Relaxed structures from a DFT study of Ru on Ti's site at the prismatic ⟨a⟩ edge dislocation in Ti (P63/mmc)

They can include metastable forms and reference structures, such as a clean host or a free molecule. Learned potentials proposed many of the starting structures, and made any amorphous part.

The defect in the dipole's cell (RuTi647), relaxed in PBEsol with the first 426 atoms held:
648
Lattice="39.0903 0 0 1.3669 30.2865 0 0 0 9.1859" pbc="T T T"
Ti 35.373 1.464 0.001
Ti 38.375 1.549 0.001
Ti 2.349 1.72 0.001
Ti 5.351 1.794 0.001
Ti 8.366 1.8 0.001
Ti 11.387 1.804 0.001
Ti 14.396 1.802 0.001
Ti 36.849 3.979 0.001
Ti 0.764 4.079 0.001
Ti 3.854 4.269 0.001
Ti 6.862 4.295 0.001
Ti 9.87 4.295 0.001
Ti 12.877 4.305 0.001
Ti 38.282 6.525 0.001
Ti 2.228 6.642 0.002
Ti 5.391 6.898 0.001
Ti 8.375 6.884 0.002
Ti 11.351 6.891 0.001
Ti 36.578 9 0.001
Ti 39.423 9.109 0.001
Ti 3.113 9.296 0.001
Ti 5.839 9.607 0.001
Ti 8.523 9.632 0
Ti 11.192 9.638 0.001
Ti 37.869 11.627 0.001
Ti 1.561 11.802 0.001
Ti 4.327 12.024 0.001
Ti 7.117 12.158 0
Ti 9.85 12.176 0
Ti 12.583 12.172 0
Ti 36.386 14.142 0.001
Ti 39.161 14.312 0.001
Ti 2.85 14.49 0
Ti 5.649 14.619 0
Ti 14.035 14.642 0
Ti 8.451 14.713 0
Ti 11.234 14.721 0
Ti 34.924 16.655 0.001
Ti 37.693 16.821 0.001
Ti 1.383 16.986 0.001
Ti 4.19 17.102 0
Ti 15.478 17.134 0
Ti 7.008 17.199 0
Ti 12.66 17.216 0
Ti 9.834 17.254 0
Ti 30.769 19.231 0.002
Ti 33.468 19.152 0.001
Ti 36.209 19.306 0.001
Ti 19.756 19.527 0.001
Ti 38.987 19.47 0.001
Ti 2.712 19.585 0
Ti 16.933 19.626 0.001
Ti 5.546 19.679 0
Ti 8.393 19.742 0
Ti 14.098 19.705 0
Ti 11.25 19.751 0
Ti 34.741 21.741 0.002
Ti 24.06 21.888 0.001
Ti 32.104 21.859 0
Ti 37.467 21.936 0.001
Ti 1.205 22.046 0.001
Ti 21.252 21.999 0.001
Ti 4.048 22.139 0
Ti 18.423 22.095 0.001
Ti 6.919 22.209 0
Ti 9.806 22.24 0
Ti 12.693 22.23 0
Ti 15.567 22.177 0
Ti 26.202 24.34 0.001
Ti 35.342 24.343 0.001
Ti 29.25 24.415 0.001
Ti 32.283 24.418 0.001
Ti 23.085 24.453 0.001
Ti 38.474 24.483 0.001
Ti 2.381 24.583 0.001
Ti 17.145 24.63 0.001
Ti 20.098 24.551 0.001
Ti 5.343 24.656 0.001
Ti 8.299 24.703 0.001
Ti 11.252 24.716 0.001
Ti 14.201 24.69 0
Ti 24.738 26.79 0.001
Ti 27.73 26.785 0.001
Ti 30.761 26.802 0.001
Ti 33.795 26.784 0.001
Ti 36.793 26.791 0.001
Ti 21.702 26.948 0.001
Ti 39.858 26.967 0.001
Ti 3.774 27.076 0.001
Ti 6.763 27.138 0.001
Ti 15.732 27.129 0.001
Ti 18.709 27.059 0.001
Ti 9.754 27.17 0.001
Ti 12.748 27.167 0.001
Ti 32.27 29.225 0.001
Ti 35.273 29.254 0.001
Ti 38.268 29.313 0.001
Ti 2.236 29.48 0.001
Ti 20.234 29.476 0.001
Ti 5.241 29.573 0.001
Ti 8.236 29.614 0.001
Ti 11.249 29.623 0.001
Ti 14.257 29.614 0.001
Ti 17.243 29.571 0.001
Ti 33.896 0.686 2.298
Ti 36.899 0.769 2.298
Ti 0.867 0.935 2.298
Ti 3.864 1.004 2.298
Ti 6.856 1.041 2.298
Ti 9.875 1.048 2.298
Ti 12.889 1.037 2.298
Ti 15.872 0.995 2.297
Ti 35.368 3.178 2.298
Ti 38.373 3.281 2.298
Ti 2.346 3.454 2.298
Ti 5.339 3.489 2.298
Ti 8.357 3.471 2.298
Ti 11.383 3.473 2.298
Ti 14.395 3.491 2.297
Ti 36.776 5.669 2.298
Ti 0.678 5.772 2.298
Ti 3.771 5.925 2.298
Ti 6.843 5.861 2.298
Ti 9.865 5.852 2.298
Ti 12.887 5.869 2.298
Ti 38.002 8.199 2.298
Ti 1.756 8.311 2.298
Ti 7.156 8.42 2.299
Ti 9.861 8.409 2.297
Ti 12.566 8.43 2.298
Ti 4.507 8.522 2.297
Ti 36.501 10.655 2.298
Ti 39.325 10.765 2.298
Ti 3.027 10.933 2.298
Ti 8.491 11.031 2.296
Ti 11.216 11.036 2.297
Ti 5.783 11.106 2.297
Ti 37.844 13.247 2.298
Ti 1.539 13.408 2.297
Ti 4.312 13.583 2.297
Ti 7.101 13.678 2.296
Ti 9.845 13.676 2.296
Ti 12.59 13.691 2.296
Ti 36.382 15.738 2.298
Ti 39.16 15.911 2.297
Ti 2.842 16.089 2.297
Ti 5.642 16.208 2.297
Ti 14.029 16.231 2.296
Ti 8.444 16.283 2.297
Ti 11.225 16.29 2.296
Ti 32.136 18.089 2.298
Ti 34.911 18.2 2.297
Ti 37.671 18.414 2.297
Ti 1.352 18.601 2.297
Ti 4.16 18.729 2.297
Ti 18.306 18.656 2.297
Ti 6.988 18.82 2.297
Ti 12.653 18.835 2.297
Ti 15.484 18.76 2.297
Ti 9.82 18.866 2.297
Ti 28.109 20.615 2.298
Ti 30.764 20.632 2.299
Ti 33.42 20.626 2.297
Ti 25.404 20.86 2.297
Ti 36.125 20.921 2.298
Ti 22.653 21.05 2.297
Ti 38.881 21.12 2.297
Ti 2.621 21.239 2.297
Ti 19.839 21.173 2.297
Ti 5.482 21.335 2.297
Ti 16.987 21.277 2.297
Ti 8.358 21.395 2.297
Ti 11.242 21.402 2.297
Ti 14.12 21.357 2.297
Ti 27.789 23.342 2.298
Ti 30.766 23.388 2.298
Ti 33.743 23.352 2.298
Ti 24.649 23.554 2.298
Ti 36.908 23.605 2.297
Ti 21.61 23.662 2.297
Ti 39.953 23.716 2.297
Ti 3.851 23.811 2.297
Ti 15.668 23.847 2.297
Ti 18.626 23.76 2.297
Ti 6.816 23.886 2.297
Ti 9.772 23.919 2.297
Ti 12.721 23.905 2.297
Ti 26.248 25.973 2.297
Ti 29.251 25.974 2.297
Ti 32.269 25.979 2.297
Ti 35.276 25.988 2.297
Ti 23.175 26.125 2.297
Ti 20.179 26.227 2.297
Ti 38.375 26.168 2.297
Ti 2.291 26.268 2.297
Ti 5.279 26.346 2.297
Ti 17.201 26.312 2.297
Ti 8.265 26.399 2.297
Ti 11.247 26.414 2.297
Ti 14.226 26.38 2.297
Ti 30.754 28.475 2.297
Ti 33.778 28.474 2.297
Ti 36.784 28.528 2.297
Ti 21.695 28.668 2.297
Ti 39.85 28.698 2.297
Ti 3.764 28.789 2.297
Ti 6.75 28.849 2.297
Ti 15.731 28.833 2.297
Ti 18.706 28.764 2.297
Ti 9.744 28.885 2.297
Ti 12.745 28.879 2.297
Ti 35.373 1.464 4.594
Ti 38.375 1.549 4.594
Ti 2.349 1.72 4.594
Ti 5.351 1.794 4.594
Ti 8.366 1.8 4.594
Ti 11.387 1.803 4.594
Ti 14.396 1.802 4.594
Ti 36.849 3.979 4.594
Ti 0.764 4.079 4.594
Ti 3.854 4.269 4.594
Ti 6.862 4.295 4.594
Ti 9.87 4.295 4.594
Ti 12.877 4.305 4.594
Ti 38.282 6.525 4.594
Ti 2.228 6.642 4.595
Ti 5.39 6.898 4.594
Ti 8.375 6.884 4.595
Ti 11.351 6.89 4.594
Ti 36.578 9 4.594
Ti 39.423 9.109 4.594
Ti 3.113 9.296 4.594
Ti 5.839 9.607 4.594
Ti 8.523 9.632 4.593
Ti 11.192 9.638 4.594
Ti 37.869 11.626 4.594
Ti 1.561 11.802 4.594
Ti 4.327 12.024 4.593
Ti 7.117 12.158 4.593
Ti 9.85 12.176 4.593
Ti 12.583 12.172 4.593
Ti 36.386 14.142 4.594
Ti 39.161 14.313 4.594
Ti 2.85 14.49 4.593
Ti 5.649 14.619 4.593
Ti 14.035 14.642 4.593
Ti 8.451 14.714 4.593
Ti 11.234 14.721 4.593
Ti 34.924 16.655 4.594
Ti 37.693 16.821 4.594
Ti 1.383 16.986 4.594
Ti 4.19 17.102 4.593
Ti 15.478 17.134 4.593
Ti 7.008 17.199 4.593
Ti 12.66 17.216 4.593
Ti 9.834 17.254 4.593
Ti 30.769 19.231 4.595
Ti 33.469 19.152 4.594
Ti 36.209 19.306 4.594
Ti 19.756 19.527 4.594
Ti 38.987 19.47 4.594
Ti 2.712 19.585 4.593
Ti 16.933 19.626 4.593
Ti 5.546 19.679 4.593
Ti 8.393 19.742 4.593
Ti 14.098 19.705 4.593
Ti 11.25 19.751 4.593
Ti 26.777 21.735 4.591
Ti 34.741 21.741 4.595
Ti 24.06 21.888 4.594
Ti 29.419 21.854 4.593
Ti 32.104 21.858 4.592
Ti 37.467 21.935 4.594
Ti 1.205 22.046 4.594
Ti 21.252 21.999 4.594
Ti 4.048 22.139 4.593
Ti 18.423 22.095 4.593
Ti 6.919 22.209 4.593
Ti 9.806 22.24 4.593
Ti 12.693 22.23 4.593
Ti 15.567 22.177 4.593
Ti 26.202 24.34 4.594
Ti 35.342 24.343 4.594
Ti 29.249 24.415 4.594
Ti 32.283 24.418 4.594
Ti 23.085 24.453 4.594
Ti 38.474 24.483 4.594
Ti 2.381 24.582 4.593
Ti 17.145 24.63 4.593
Ti 20.098 24.551 4.594
Ti 5.343 24.656 4.594
Ti 8.299 24.703 4.593
Ti 11.252 24.716 4.593
Ti 14.201 24.69 4.593
Ti 24.738 26.79 4.594
Ti 27.73 26.785 4.594
Ti 30.761 26.802 4.594
Ti 33.795 26.784 4.594
Ti 36.793 26.791 4.594
Ti 21.702 26.948 4.594
Ti 39.858 26.967 4.594
Ti 3.774 27.076 4.594
Ti 6.763 27.138 4.594
Ti 15.732 27.129 4.594
Ti 18.709 27.059 4.594
Ti 9.754 27.17 4.594
Ti 12.748 27.167 4.594
Ti 32.27 29.225 4.594
Ti 35.273 29.254 4.594
Ti 38.268 29.313 4.594
Ti 2.236 29.48 4.594
Ti 20.234 29.476 4.594
Ti 5.241 29.573 4.594
Ti 8.236 29.614 4.594
Ti 11.249 29.623 4.594
Ti 14.257 29.615 4.594
Ti 17.243 29.571 4.594
Ti 33.896 0.685 6.891
Ti 36.899 0.769 6.89
Ti 0.867 0.935 6.891
Ti 3.864 1.004 6.89
Ti 6.856 1.041 6.891
Ti 9.875 1.048 6.891
Ti 12.889 1.037 6.89
Ti 15.872 0.995 6.89
Ti 35.368 3.178 6.891
Ti 38.373 3.281 6.891
Ti 2.346 3.454 6.891
Ti 5.339 3.489 6.891
Ti 8.357 3.471 6.891
Ti 11.383 3.473 6.891
Ti 14.395 3.491 6.89
Ti 36.776 5.669 6.891
Ti 0.678 5.773 6.891
Ti 3.771 5.925 6.891
Ti 6.843 5.861 6.89
Ti 9.865 5.852 6.891
Ti 12.887 5.869 6.891
Ti 38.002 8.199 6.891
Ti 1.756 8.311 6.891
Ti 7.156 8.42 6.893
Ti 9.861 8.409 6.89
Ti 12.566 8.43 6.89
Ti 4.507 8.522 6.89
Ti 36.501 10.655 6.891
Ti 39.325 10.765 6.891
Ti 3.027 10.933 6.891
Ti 8.491 11.031 6.889
Ti 11.216 11.037 6.89
Ti 5.783 11.106 6.89
Ti 37.844 13.247 6.891
Ti 1.539 13.408 6.89
Ti 4.312 13.583 6.89
Ti 7.101 13.678 6.889
Ti 9.845 13.676 6.89
Ti 12.59 13.691 6.889
Ti 36.382 15.738 6.891
Ti 39.16 15.911 6.89
Ti 2.842 16.089 6.89
Ti 5.642 16.209 6.89
Ti 14.029 16.231 6.89
Ti 8.444 16.283 6.89
Ti 11.226 16.29 6.89
Ti 32.136 18.089 6.891
Ti 34.912 18.2 6.89
Ti 37.67 18.414 6.89
Ti 1.352 18.601 6.89
Ti 4.16 18.729 6.89
Ti 18.306 18.656 6.89
Ti 6.988 18.82 6.89
Ti 12.653 18.835 6.89
Ti 15.484 18.76 6.89
Ti 9.82 18.866 6.89
Ti 28.108 20.614 6.891
Ti 30.764 20.632 6.891
Ti 33.42 20.626 6.89
Ti 25.404 20.861 6.89
Ti 36.125 20.92 6.891
Ti 22.653 21.05 6.89
Ti 38.881 21.12 6.891
Ti 2.621 21.239 6.89
Ti 19.839 21.173 6.89
Ti 5.482 21.335 6.89
Ti 16.987 21.277 6.89
Ti 8.358 21.395 6.89
Ti 11.242 21.402 6.89
Ti 14.12 21.357 6.89
Ti 27.79 23.342 6.891
Ti 30.766 23.387 6.891
Ti 33.743 23.352 6.891
Ti 24.649 23.554 6.891
Ti 36.907 23.605 6.89
Ti 21.61 23.662 6.89
Ti 39.953 23.716 6.89
Ti 3.851 23.811 6.89
Ti 15.668 23.847 6.89
Ti 18.626 23.76 6.89
Ti 6.816 23.886 6.89
Ti 9.772 23.919 6.89
Ti 12.721 23.905 6.89
Ti 26.248 25.973 6.89
Ti 29.251 25.974 6.89
Ti 32.269 25.979 6.89
Ti 35.276 25.987 6.89
Ti 23.175 26.124 6.89
Ti 20.179 26.227 6.89
Ti 38.375 26.168 6.89
Ti 2.291 26.268 6.89
Ti 5.279 26.346 6.89
Ti 17.201 26.312 6.89
Ti 8.265 26.399 6.89
Ti 11.247 26.414 6.89
Ti 14.226 26.38 6.89
Ti 30.754 28.475 6.89
Ti 33.778 28.474 6.89
Ti 36.784 28.528 6.89
Ti 21.695 28.668 6.89
Ti 39.85 28.698 6.89
Ti 3.764 28.789 6.89
Ti 6.75 28.849 6.89
Ti 15.731 28.832 6.89
Ti 18.706 28.764 6.89
Ti 9.744 28.885 6.89
Ti 12.745 28.879 6.89
Ti 26.777 21.735 9.185
Ti 29.419 21.854 9.185
Ti 26.389 1.423 0.001
Ti 29.376 1.404 0.002
Ti 32.375 1.42 0.001
Ti 23.417 1.457 0.001
Ti 20.428 1.564 0.001
Ti 17.382 1.73 0.001
Ti 24.944 3.932 0.002
Ti 27.834 3.906 0.002
Ti 30.841 3.898 0.002
Ti 33.853 3.913 0.002
Ti 21.913 3.995 0.001
Ti 18.938 4.097 0.001
Ti 15.88 4.289 0.001
Ti 23.428 6.376 0.002
Ti 29.297 6.408 0.002
Ti 32.291 6.386 0.002
Ti 35.291 6.438 0.001
Ti 20.511 6.547 0.001
Ti 26.221 6.565 0.001
Ti 17.472 6.686 0.001
Ti 14.333 6.919 0.001
Ti 30.776 8.909 0.002
Ti 33.69 8.91 0.002
Ti 27.676 9.001 0.002
Ti 19.365 9.127 0.001
Ti 22.19 9.058 0.001
Ru 24.689 9.212 0.002
Ti 16.609 9.344 0.001
Ti 13.876 9.627 0.001
Ti 29.387 11.387 0.002
Ti 32.218 11.433 0.001
Ti 35.057 11.507 0.001
Ti 23.723 11.613 0.002
Ti 26.606 11.577 0.001
Ti 20.95 11.673 0.001
Ti 18.16 11.852 0.001
Ti 15.382 12.051 0.001
Ti 27.995 14.043 0.002
Ti 30.805 13.975 0.002
Ti 33.592 14.027 0.001
Ti 25.201 14.121 0.002
Ti 22.417 14.243 0.002
Ti 19.634 14.373 0.001
Ti 16.847 14.523 0.001
Ti 26.64 16.639 0.002
Ti 29.414 16.571 0.002
Ti 32.146 16.576 0.002
Ti 23.856 16.771 0.001
Ti 21.084 16.899 0.001
Ti 18.294 17.028 0.001
Ti 28.067 19.153 0.002
Ti 25.328 19.262 0.001
Ti 22.557 19.409 0.001
Ti 29.247 29.225 0.001
Ti 23.262 29.316 0.001
Ti 26.258 29.252 0.001
Ti 23.707 8.094 2.229
Ti 25.185 10.574 2.24
Ti 27.878 0.643 2.294
Ti 24.88 0.671 2.301
Ti 30.886 0.664 2.299
Ti 21.883 0.758 2.299
Ti 18.85 0.918 2.295
Ti 26.391 3.098 2.313
Ti 29.357 3.121 2.292
Ti 32.357 3.14 2.295
Ti 23.401 3.164 2.279
Ti 20.408 3.284 2.305
Ti 17.372 3.452 2.301
Ti 24.942 5.562 2.319
Ti 27.847 5.593 2.264
Ti 30.808 5.593 2.296
Ti 33.793 5.61 2.293
Ti 21.99 5.672 2.318
Ti 19.015 5.791 2.288
Ti 15.946 5.939 2.298
Ti 26.47 8.087 2.339
Ti 29.331 8.08 2.26
Ti 32.243 8.063 2.295
Ti 35.139 8.111 2.3
Ti 20.815 8.211 2.297
Ti 17.968 8.344 2.308
Ti 15.218 8.548 2.297
Ti 30.831 10.547 2.311
Ti 27.991 10.586 2.32
Ti 33.67 10.574 2.293
Ti 22.352 10.661 2.287
Ti 19.506 10.798 2.29
Ti 16.701 10.974 2.3
Ti 13.932 11.127 2.298
Ti 26.559 13.127 2.312
Ti 29.387 13.052 2.279
Ti 32.221 13.056 2.301
Ti 35.037 13.135 2.3
Ti 23.767 13.189 2.303
Ti 20.969 13.293 2.293
Ti 18.175 13.455 2.298
Ti 15.388 13.616 2.296
Ti 30.786 15.547 2.299
Ti 27.986 15.603 2.306
Ti 33.587 15.617 2.295
Ti 25.184 15.705 2.293
Ti 22.404 15.828 2.302
Ti 19.628 15.978 2.299
Ti 16.839 16.128 2.296
Ti 29.41 18.087 2.296
Ti 26.639 18.173 2.3
Ti 23.873 18.348 2.299
Ti 21.102 18.511 2.296
Ti 24.737 28.512 2.295
Ti 27.738 28.464 2.3
Ti 26.404 1.4 4.594
Ti 29.371 1.406 4.594
Ti 32.382 1.42 4.594
Ti 23.413 1.474 4.594
Ti 20.418 1.56 4.594
Ti 17.389 1.727 4.594
Ti 24.896 3.899 4.594
Ti 27.882 3.913 4.595
Ti 30.858 3.881 4.595
Ti 33.856 3.913 4.594
Ti 21.961 3.987 4.594
Ti 18.946 4.114 4.594
Ti 15.873 4.288 4.594
Ti 26.408 6.4 4.595
Ti 29.331 6.396 4.595
Ti 32.321 6.377 4.595
Ti 35.292 6.434 4.594
Ti 23.481 6.486 4.595
Ti 20.48 6.554 4.594
Ti 17.48 6.673 4.594
Ti 14.332 6.922 4.594
Ti 27.929 8.918 4.595
Ti 30.788 8.87 4.595
Ti 33.69 8.917 4.594
Ti 22.232 9.002 4.595
Ti 25.038 8.984 4.595
Ti 19.397 9.164 4.594
Ti 16.607 9.34 4.594
Ti 13.878 9.628 4.594
Ti 32.246 11.43 4.594
Ti 26.549 11.483 4.594
Ti 29.408 11.455 4.594
Ti 35.058 11.503 4.594
Ti 23.775 11.578 4.594
Ti 20.966 11.668 4.594
Ti 18.175 11.842 4.594
Ti 15.387 12.055 4.593
Ti 28.014 14.005 4.594
Ti 30.793 13.974 4.594
Ti 33.592 14.039 4.594
Ti 25.194 14.134 4.595
Ti 22.409 14.223 4.594
Ti 19.642 14.364 4.594
Ti 16.849 14.522 4.593
Ti 26.633 16.63 4.595
Ti 29.418 16.579 4.595
Ti 32.15 16.573 4.595
Ti 23.861 16.765 4.594
Ti 21.083 16.903 4.594
Ti 18.291 17.027 4.594
Ti 28.069 19.15 4.595
Ti 25.328 19.264 4.594
Ti 22.555 19.408 4.594
Ti 26.245 29.248 4.594
Ti 29.253 29.226 4.594
Ti 23.268 29.314 4.594
Ti 27.878 0.643 6.894
Ti 24.88 0.671 6.887
Ti 30.886 0.664 6.889
Ti 21.883 0.758 6.889
Ti 18.85 0.918 6.893
Ti 26.391 3.098 6.876
Ti 29.357 3.121 6.897
Ti 32.357 3.14 6.894
Ti 23.401 3.165 6.91
Ti 20.408 3.284 6.883
Ti 17.372 3.452 6.886
Ti 24.942 5.562 6.871
Ti 27.848 5.593 6.925
Ti 30.808 5.593 6.893
Ti 33.793 5.61 6.896
Ti 21.989 5.673 6.871
Ti 19.016 5.791 6.899
Ti 15.946 5.939 6.889
Ti 26.47 8.088 6.851
Ti 29.331 8.079 6.93
Ti 32.243 8.063 6.894
Ti 35.139 8.111 6.889
Ti 20.815 8.211 6.891
Ti 17.968 8.344 6.88
Ti 15.218 8.548 6.892
Ti 30.831 10.547 6.878
Ti 25.185 10.576 6.946
Ti 27.992 10.586 6.868
Ti 33.67 10.574 6.896
Ti 22.352 10.662 6.9
Ti 19.507 10.799 6.898
Ti 16.701 10.974 6.887
Ti 13.932 11.127 6.889
Ti 26.559 13.127 6.876
Ti 29.387 13.052 6.91
Ti 32.221 13.056 6.887
Ti 35.037 13.135 6.889
Ti 23.767 13.189 6.885
Ti 20.969 13.293 6.894
Ti 18.175 13.455 6.889
Ti 15.388 13.616 6.89
Ti 30.787 15.547 6.89
Ti 27.986 15.603 6.883
Ti 33.588 15.617 6.894
Ti 25.184 15.706 6.895
Ti 22.404 15.828 6.885
Ti 19.628 15.978 6.888
Ti 16.839 16.128 6.89
Ti 29.41 18.087 6.893
Ti 26.639 18.172 6.889
Ti 23.873 18.349 6.889
Ti 21.102 18.511 6.891
Ti 24.736 28.511 6.893
Ti 27.738 28.464 6.888
Ti 23.708 8.095 6.963

The defect in the perfect supercell (RuTi255), relaxed in PBEsol with the first 30 atoms held:
256
Lattice="23.2114 0 0 11.6057 20.1017 0 0 0 9.1859" pbc="T T T"
Ti 11.606 6.701 0
Ti 10.155 9.213 0
Ti 13.056 9.213 0
Ti 29.014 11.726 0
Ti 21.761 14.239 0
Ti 24.662 14.239 0
Ti 23.212 16.751 0
Ti 11.606 8.376 2.297
Ti 7.254 10.888 2.297
Ti 20.31 13.401 2.297
Ti 23.212 13.401 2.297
Ti 26.113 13.401 2.297
Ti 21.761 15.914 2.297
Ti 24.662 15.914 2.297
Ti 23.212 18.427 2.297
Ti 11.606 6.701 4.593
Ti 10.155 9.213 4.593
Ti 13.056 9.213 4.593
Ti 29.014 11.726 4.593
Ti 21.761 14.239 4.593
Ti 24.662 14.239 4.593
Ti 23.212 16.751 4.593
Ti 11.606 8.376 6.889
Ti 7.254 10.888 6.889
Ti 20.31 13.401 6.889
Ti 23.212 13.401 6.889
Ti 26.113 13.401 6.889
Ti 21.761 15.914 6.889
Ti 24.662 15.914 6.889
Ti 23.212 18.427 6.889
Ti 17.406 1.645 0
Ti 5.762 1.7 0
Ti 8.685 1.672 0
Ti 11.597 1.673 0
Ti 14.51 1.671 0
Ti 20.278 1.669 0
Ti 2.701 1.762 0
Ru 22.803 1.912 0
Ti 4.365 4.168 0
Ti 7.26 4.19 0
Ti 10.171 4.185 0
Ti 13.074 4.182 0
Ti 15.981 4.177 0
Ti 18.894 4.169 0
Ti 21.75 4.218 0.001
Ti 24.725 4.248 0
Ti 5.825 6.703 0
Ti 8.715 6.695 0
Ti 14.523 6.692 0
Ti 17.43 6.688 0
Ti 20.335 6.72 0
Ti 23.234 6.709 0
Ti 26.123 6.717 0
Ti 7.258 9.215 0
Ti 15.972 9.203 0
Ti 18.864 9.215 0
Ti 21.76 9.226 0
Ti 24.673 9.223 0
Ti 27.569 9.212 0
Ti 8.706 11.723 0
Ti 11.617 11.72 0
Ti 14.518 11.715 0
Ti 17.406 11.738 0
Ti 20.309 11.735 0
Ti 23.213 11.728 0
Ti 26.114 11.73 0
Ti 10.166 14.22 0
Ti 13.059 14.234 0
Ti 27.562 14.238 0
Ti 30.47 14.235 0
Ti 15.952 14.259 0
Ti 18.853 14.251 0
Ti 29.013 16.738 0
Ti 31.909 16.735 -0.001
Ti 11.632 16.753 0
Ti 14.467 16.777 0
Ti 17.381 16.779 0
Ti 20.303 16.757 0
Ti 26.114 16.75 0
Ti 30.471 19.241 0
Ti 33.348 19.181 0
Ti 15.887 19.307 0
Ti 18.823 19.276 0
Ti 21.749 19.265 0
Ti 24.656 19.262 0
Ti 27.555 19.259 0
Ti 12.883 19.399 0.001
Ti 23.29 3.308 2.25
Ti 7.234 0.843 2.296
Ti 10.149 0.837 2.298
Ti 13.059 0.837 2.295
Ti 15.967 0.831 2.302
Ti 18.886 0.812 2.299
Ti 21.834 0.789 2.25
Ti 1.421 0.853 2.314
Ti 4.312 0.865 2.268
Ti 11.626 3.348 2.297
Ti 14.533 3.346 2.298
Ti 17.451 3.331 2.292
Ti 20.382 3.306 2.287
Ti 2.95 3.381 2.32
Ti 5.836 3.361 2.305
Ti 8.725 3.351 2.293
Ti 15.978 5.85 2.297
Ti 18.896 5.833 2.292
Ti 4.371 5.875 2.284
Ti 7.267 5.866 2.3
Ti 10.164 5.86 2.298
Ti 13.066 5.861 2.296
Ti 21.794 5.85 2.3
Ti 24.674 5.877 2.308
Ti 5.807 8.379 2.297
Ti 8.707 8.374 2.295
Ti 14.513 8.367 2.296
Ti 17.423 8.353 2.298
Ti 20.318 8.368 2.302
Ti 23.211 8.382 2.291
Ti 26.115 8.379 2.302
Ti 10.157 10.884 2.295
Ti 13.064 10.88 2.298
Ti 15.97 10.87 2.297
Ti 18.861 10.884 2.295
Ti 21.758 10.892 2.297
Ti 24.662 10.891 2.298
Ti 27.563 10.889 2.295
Ti 8.704 13.395 2.297
Ti 11.609 13.386 2.3
Ti 14.517 13.38 2.292
Ti 17.406 13.404 2.298
Ti 29.013 13.399 2.295
Ti 10.154 15.889 2.284
Ti 13.064 15.877 2.305
Ti 15.943 15.926 2.295
Ti 18.845 15.927 2.293
Ti 27.561 15.912 2.298
Ti 30.463 15.908 2.301
Ti 11.604 18.368 2.319
Ti 14.463 18.445 2.268
Ti 17.37 18.448 2.292
Ti 20.291 18.432 2.293
Ti 26.109 18.426 2.297
Ti 29.009 18.421 2.291
Ti 31.91 18.406 2.307
Ti 20.341 1.629 4.593
Ti 2.88 1.687 4.593
Ti 5.766 1.673 4.593
Ti 8.686 1.677 4.593
Ti 11.602 1.672 4.593
Ti 14.509 1.67 4.593
Ti 17.425 1.664 4.593
Ti 23.193 1.687 4.593
Ti 4.383 4.215 4.593
Ti 7.281 4.187 4.593
Ti 10.171 4.183 4.593
Ti 13.077 4.185 4.593
Ti 15.995 4.171 4.593
Ti 18.912 4.159 4.593
Ti 21.817 4.186 4.593
Ti 24.66 4.193 4.593
Ti 5.814 6.704 4.593
Ti 8.717 6.702 4.593
Ti 14.526 6.691 4.593
Ti 17.442 6.679 4.593
Ti 20.328 6.694 4.593
Ti 23.223 6.729 4.593
Ti 26.139 6.694 4.593
Ti 7.26 9.212 4.593
Ti 15.97 9.199 4.593
Ti 18.864 9.218 4.593
Ti 21.767 9.223 4.593
Ti 24.664 9.215 4.593
Ti 27.571 9.219 4.593
Ti 8.71 11.722 4.593
Ti 11.611 11.715 4.593
Ti 14.521 11.717 4.593
Ti 17.41 11.733 4.593
Ti 20.307 11.731 4.593
Ti 23.213 11.731 4.593
Ti 26.116 11.726 4.593
Ti 10.16 14.229 4.593
Ti 13.073 14.217 4.593
Ti 27.567 14.238 4.593
Ti 30.465 14.23 4.593
Ti 15.948 14.256 4.593
Ti 18.857 14.252 4.593
Ti 11.6 16.714 4.593
Ti 26.111 16.75 4.593
Ti 29.017 16.75 4.593
Ti 31.936 16.734 4.593
Ti 14.493 16.787 4.593
Ti 17.4 16.767 4.593
Ti 20.307 16.755 4.593
Ti 30.449 19.241 4.592
Ti 13.037 19.279 4.593
Ti 15.922 19.287 4.593
Ti 18.843 19.266 4.593
Ti 21.75 19.262 4.593
Ti 24.659 19.265 4.593
Ti 27.561 19.255 4.593
Ti 33.363 19.265 4.593
Ti 7.234 0.843 6.891
Ti 10.149 0.837 6.888
Ti 13.06 0.837 6.891
Ti 15.967 0.832 6.884
Ti 18.885 0.812 6.886
Ti 21.835 0.789 6.937
Ti 1.421 0.855 6.872
Ti 4.312 0.865 6.918
Ti 11.626 3.348 6.889
Ti 14.533 3.346 6.888
Ti 17.452 3.331 6.894
Ti 20.381 3.308 6.899
Ti 23.288 3.31 6.935
Ti 2.95 3.381 6.867
Ti 5.836 3.361 6.881
Ti 8.725 3.351 6.893
Ti 18.895 5.833 6.894
Ti 4.371 5.876 6.902
Ti 7.266 5.866 6.886
Ti 10.164 5.859 6.888
Ti 13.066 5.861 6.89
Ti 15.978 5.85 6.889
Ti 21.794 5.851 6.886
Ti 24.675 5.877 6.879
Ti 5.807 8.378 6.889
Ti 8.707 8.374 6.891
Ti 14.513 8.367 6.89
Ti 17.423 8.354 6.888
Ti 20.318 8.369 6.884
Ti 23.211 8.382 6.895
Ti 26.114 8.379 6.884
Ti 10.157 10.884 6.891
Ti 13.064 10.88 6.888
Ti 15.969 10.87 6.888
Ti 18.861 10.884 6.891
Ti 21.758 10.892 6.888
Ti 24.661 10.891 6.888
Ti 27.563 10.889 6.891
Ti 8.704 13.395 6.889
Ti 11.61 13.386 6.886
Ti 14.517 13.381 6.893
Ti 17.406 13.405 6.888
Ti 29.013 13.399 6.891
Ti 10.154 15.89 6.902
Ti 13.064 15.877 6.881
Ti 15.943 15.926 6.89
Ti 18.845 15.927 6.893
Ti 27.561 15.912 6.888
Ti 30.463 15.908 6.884
Ti 11.603 18.369 6.867
Ti 14.463 18.445 6.918
Ti 17.37 18.448 6.895
Ti 20.291 18.432 6.893
Ti 26.109 18.426 6.889
Ti 29.009 18.421 6.895
Ti 31.91 18.407 6.879
